{"formula": "monoclinic HfO2(001) on amorphous SiO2", "case": "Hf atom (bonded to 6 O at 2.02 to 2.64 Å and 1 Si at 2.69 Å; 1.9 Å from the defect's centre; 1.1 Å into the monoclinic HfO2 from the interface) at an O vacancy (charge -1; spin moment 1 μB; 0.6 Å into the amorphous SiO2 from the interface) in a stack", "xc": "PBEsol ΔSCF on HSE06 geometries", "remark": "atoms' shifts narrowly missed their lab check; one small model of the interface; the mean of any spin-split line; the frozen core made Hf's shifts 21% too large in test molecules", "Hf 4f core-level shift relative to the same atom in the defect-free structure [eV]": -1.56}
{"formula": "HfO2/SiO2 (IL)/Si(110)", "case": "Hf atom (bonded to 5 O at 1.97 to 2.22 Å; 2.3 Å from the defect's centre; 1.4 Å into the amorphous HfO2 from the SiO2/HfO2 interface nearest the channel's upper face) at an O vacancy (charge 0; 0.6 Å into the amorphous SiO2 from the SiO2/HfO2 interface nearest the channel's upper face) in a stack", "xc": "HSE06 ΔSCF", "remark": "atoms' shifts narrowly missed their lab check; one small model of the interface; a final state kept from drawing electrons into an empty level; the frozen core made Hf's shifts 21% too large in test molecules", "Hf 4f core-electron binding energy shift (ΔCEBE), zeroed at the interior average of the amorphous HfO2 film without the defect [eV]": -0.01}